CuPt-ordered Al<sub>0.5</sub>Ga<sub>0.5</sub>As, (11-20) slab, 8.1 Å film by PBE -> electron affinity 4.1 eV
fcc copper, neutral O interstitial defect (O<sub>i</sub>), 27-atom cell by PBE -> density of states within about 0.4 eV of the Fermi level 0.260 states/eV per atom